Calculated properties

With HSE06-D3(BJ)//r²SCAN+rVV10 with a ωB97M-V cluster correction, we obtain for the reaction SiH3(g) + Cl* → SiH3Cl(g) (abstraction by a radical) at a surface Ge atom on Cl-covered Ge(001)-2×1 (2.56 nm² cell) (remark: not checked against measurements) an E_rxn (separated products vs. separated reactants) of -1.18 eV, a product-complex energy relative to the separated reactants (products adsorbed, not yet desorbed) of -1.52 eV and a ΔE_des of the gaseous product of 0.34 eV.

Calculations on the reaction Mo(NH)Cl3* + H* → Mo(NH)Cl2* + HCl* on Mo/N-terminated β-Mo2N(001) with rev-vdW-DF2 (remark: this method puts whole depositions too far uphill; the program warned about an electronic state) yield a ΔE_r (each adsorbed species calculated separately) of 2.18 eV.